Calculated properties

| Crystal | Case | Functional | Remark | Result |
|---|---|---|---|---|
| Ge vacancy near the interface of HfO2/SiO2 on Si0.75Ge0.25(001) pseudomorphically strained to Si | 3.1 Å into the Si0.75Ge0.25 from interface 4, the lower (001) face of Si0.75Ge0.25 against SiO2, site bonded to 2 Ge + 2 Si | DFT-HSE06 | one site in one model; not converged with the cell's size; this method missed its lab check | transition level above valence band of Si0.75Ge0.25 (0/-1) 0.37 eV; transition level below conduction band of Si0.75Ge0.25 (0/-1) 0.54 eV; transition level above valence band of amorphous HfO2 (0/-1) 3.87 eV; transition level below conduction band of amorphous HfO2 (0/-1) 1.69 eV; transition level above valence band of amorphous SiO2 (0/-1) 4.43 eV; transition level below conduction band of amorphous SiO2 (0/-1) 3.04 eV |
| ordinary Si-Si bond with 2 additional fluorine atoms close to the interface between SiO2 and Si0.75Ge0.25(001) coherently strained to Si | 1.5 angstroms inside the Si0.75Ge0.25 from interface 1 | HISS | one site in one model; a metastable level in HSE06; includes a wider rearrangement of the stack; the same calculation in HSE06 missed its lab check | transition level above valence band of Si0.75Ge0.25 (+2/+1) 0.10 eV |
| Fe on Si's site near the interface of pseudomorphic Si0.75Ge0.25 on Si(001) | 2.1 Å inside the Si0.75Ge0.25 layer from interface no. 1, 4-fold Si coordination | DFT-r2SCAN | one site in one model | transition level above valence band of Si0.75Ge0.25 (0/-1) 0.23 eV |